Calculated properties

BaLaNiRuO<sub>6</sub>(100) surface (I-4), 11.1 Å thick film by r2SCAN (remark: doubtful: two programs disagree under PBEsol) -> magnetic moment 0.5 μB per atom
Rh<sub>4</sub>CoAl<sub>5</sub>(101) surface (P4/mmm), 11.6 Å thick film by HSE06 -> magnetic moment 0.1 μB per atom
Ni4Zn (R-3m), (10-11) surface, 8.6 Å film by HSE06 (remark: doubtful: the cells may be in different spin or electronic states, so their differences needn't come from the stated change) -> magnetic moment 0.6 μB per atom
Ti2IrO5 (C2/m), (001) surface, 9.7 Å film by vdW-DF2 -> magnetic moment 0.1 μB per atom
CaIrO<sub>4</sub> (C2/c) by vdW-DF-C09 -> magnetic moment 0.2 μB per atom
VRu<sub>3</sub>Si<sub>2</sub>(110) surface (P4/mmm), 4.1 Å thick film by r2SCAN -> magnetic moment 0.0 μB per atom
lithium metal, (0001)-oriented slab, approx. thickness 15 Å, Mn instead of the outermost Li by AM05 -> magnetic moment 1.4 μB per atom
Ti<sub>5</sub>Co<sub>4</sub>Cu(110) surface (P4/mmm), 8.3 Å thick film by PBEsol -> magnetic moment 0.0 μB per atom
CePdCd (P-62m) by HSE06 -> magnetic moment 0.4 μB per atom
TiRhCoSn(110) surface (F-43m), 6.5 Å thick film by LDA (remark: not the ground state) -> magnetic moment 0.0 μB per atom
uranium dibismuthide(001) surface (P4/nmm), 8.8 Å thick film by r2SCAN (remark: not the ground state) -> magnetic moment 0.8 μB per atom
yttrium monosulfide, (001)-oriented slab, approx. thickness 11 Å, Gd instead of the outermost Y by HSE12s -> magnetic moment 1.8 μB per atom
Li<sub>2</sub>EuGeS<sub>4</sub>(100) surface (I-42m), 9.7 Å thick film by r2SCAN -> magnetic moment 0.9 μB per atom
TiTa<sub>4</sub>Mn<sub>5</sub>(110) surface (P4/mmm), 4.3 Å thick film by r2SCAN (remark: doubtful) -> magnetic moment 0.8 μB per atom
Co<sub>2</sub>Pt<sub>5</sub>Ni<sub>3</sub> (C2/m) by PBEsol+SOC -> magnetic moment 0.7 μB per atom
NdZnAsO(101) surface (P4/nmm), 3.6 Å thick film by PBEsol -> magnetic moment 0.8 μB per atom